{"compound": "Ni2Al3", "space_group": "I4/mmm", "method": "MACE-MPA-0 (machine-learned potential)", "compression modulus [GPa]": 152}
{"compound": "1T-HfS2", "space_group": "P-3m1", "expt.": "bulk modulus = 31.9 GPa", "method": "r2SCAN+D3(BJ)", "compression modulus [GPa]": 40}
{"compound": "Zr8In4GaSn3", "space_group": "I4/mmm", "method": "PET-OMat-S (machine-learned potential)", "compression modulus [GPa]": 94}
{"compound": "cubic Rh₇Al", "space_group": "Fm3̄m", "method": "r²SCAN", "compression modulus [GPa]": 265}
{"compound": "tetragonal Cr₈N", "space_group": "P4₂/mnm", "system": "at the lattice parameters of V₈N", "method": "PET-OMat-S (machine-learned potential)", "compression modulus [GPa]": 176}
{"compound": "tetragonal Li₃In", "space_group": "I4/mmm", "method": "rev-vdW-DF2", "compression modulus [GPa]": 25}
{"compound": "hexagonal Ni₅Cu", "space_group": "P6̄m2", "method": "SevenNet-0 (machine-learned potential)", "compression modulus [GPa]": 190}
{"compound": "hexagonal ZnZrPd₂", "space_group": "P6₃/mmc", "method": "HSE", "compression modulus [GPa]": 148}
{"compound": "monoclinic Zr₄MnPdP₂", "space_group": "Pm", "method": "PET-OMat-S (machine-learned potential)", "compression modulus [GPa]": 135}
{"compound": "orthorhombic HfNAt", "space_group": "Pmmn", "method": "vdW-DF2", "compression modulus [GPa]": 36}
{"compound": "CuPo", "space_group": "F-43m", "method": "GGA-PBEsol", "compression modulus [GPa]": 57}
{"compound": "tetragonal W₂CoNiAl₄", "space_group": "P4mm", "method": "PET-OMat-S (machine-learned potential)", "compression modulus [GPa]": 179}
{"compound": "orthorhombic Al₃Se₂S", "space_group": "Immm", "method": "PET-MAD-S 1.6 (machine-learned potential)", "compression modulus [GPa]": 66}
{"compound": "tetragonal Fe₂PdNi₉", "space_group": "P4/mmm", "method": "EAM (force field)", "compression modulus [GPa]": 159}
{"compound": "Th3P4-type La₃S₄", "expt.": "bulk modulus = 74 GPa", "method": "GGA-PBEsol", "compression modulus [GPa]": 85}
{"compound": "MnFeNi6", "space_group": "P4/mmm", "method": "MACE-MPA-0 (machine-learned potential)", "compression modulus [GPa]": 200}
{"compound": "LaPd4Zn", "space_group": "P-6m2", "method": "SevenNet-0 (machine-learned potential)", "compression modulus [GPa]": 129}
{"compound": "monoclinic Rb₂Cu₂HfTe₄", "space_group": "C2/m", "method": "PET-OMat-S (machine-learned potential)", "compression modulus [GPa]": 29}
{"compound": "tetragonal Sr₃Fe₂O₄F₂", "space_group": "I4/mmm", "method": "PET-OMat-S (machine-learned potential)", "compression modulus [GPa]": 81}
{"compound": "tetragonal Pt₂NiSn", "space_group": "P4/mmm", "method": "GAM", "compression modulus [GPa]": 167}
{"compound": "orthorhombic Mg₃YLu₂Co₂Au", "space_group": "Amm2", "method": "PET-OMat-S (machine-learned potential)", "compression modulus [GPa]": 70}
{"compound": "Mn2Ir4InAl", "space_group": "P4/mmm", "method": "rVV10", "compression modulus [GPa]": 203}
{"compound": "Sc4Ag2NiAl", "space_group": "R-3m", "method": "SevenNet-0 (machine-learned potential)", "compression modulus [GPa]": 77}
{"compound": "ScCuGa2", "space_group": "Cmcm", "method": "PET-MAD-S 1.6 (machine-learned potential)", "compression modulus [GPa]": 98}
{"compound": "tetragonal PtPd₂Cu₉", "space_group": "P4/mmm", "method": "EAM (force field)", "compression modulus [GPa]": 125}
{"compound": "monoclinic Cs₄CdZnSn₂", "space_group": "C2/m", "system": "at the lattice parameters of Rb₄CdZnSn₂", "method": "MACE-MPA-0 (machine-learned potential)", "compression modulus [GPa]": 17}
{"compound": "Cd2InVAs4", "space_group": "I-4", "method": "GGA-PBEsol", "compression modulus [GPa]": 60}
{"compound": "orthorhombic RhCu₂", "space_group": "Cmcm", "system": "at the lattice parameters of NiCu₂", "method": "GGA-PBEsol", "compression modulus [GPa]": 338}
{"compound": "Sr2AuCuP2", "space_group": "P-6m2", "system": "on the lattice of Sr2NiCuP2", "method": "GGA-PBEsol", "compression modulus [GPa]": 112}
{"compound": "tetragonal Ca₄AsS₂Cl", "space_group": "I4/mmm", "method": "WC", "compression modulus [GPa]": 51}
{"compound": "tetragonal AuCu₂Ag", "space_group": "P4/mmm", "method": "HSE", "compression modulus [GPa]": 121}
{"compound": "Co4N", "space_group": "Pm-3m", "method": "MACE-MPA-0 (machine-learned potential)", "compression modulus [GPa]": 211}